DFT results

HSE06 hybrid DFT run on SiO2 on the polar planes of GaN, Ga atom (bonded to 3 N at 1.97 to 2.12 Å and 1 Ga at 2.63 Å; 1.8 Å from the defect's centre; 6.2 Å into the GaN from the interface at the Ga face (0001) of GaN) at an N vacancy (charge -1; 5.9 Å into the GaN from the interface at the N face (000-1) of GaN) in a stack (remark: one small model of the interface) finished: intrinsic-atomic-orbital (IAO) charge of Ga (ground state) = 0.55 e
HSE06 hybrid DFT run on Al2O3 on As-terminated In0.5Ga0.5As(001), Ga atom (bonded to 4 As at 2.49 to 2.83 Å; 2.5 Å from the defect's centre; 2.5 Å into the In0.5Ga0.5As from the interface) at an As dangling bond (backed by one As, one Ga and one In) (charge -1; 1.0 Å into the In0.5Ga0.5As from the interface) in a stack (remark: one small model of the interface; the alloy is an ordered stand-in) finished: intrinsic-atomic-orbital (IAO) charge of Ga (ground state) = 0.12 e
HSE06 hybrid DFT run on coherent epitaxial film of Al0.5Ga0.5N on the (0001) surface of GaN, Ga atom (bonded to 4 N at 1.94 to 1.96 Å; 6.2 Å into the GaN from the interface at the Ga face (0001) of GaN) in a stack (remark: one small model of the interface; the alloy is an ordered stand-in) finished: intrinsic-atomic-orbital (IAO) charge of Ga (ground state) = 0.85 e
HSE06 hybrid DFT run on Al2SiO5 on GaN(0001), Ga atom (bonded to 4 N at 1.94 to 1.95 Å; 6.1 Å into the GaN from the interface at the Ga face (0001) of GaN) in a stack (remark: one small model of the interface) finished: intrinsic-atomic-orbital (IAO) charge of Ga (ground state) = 0.85 e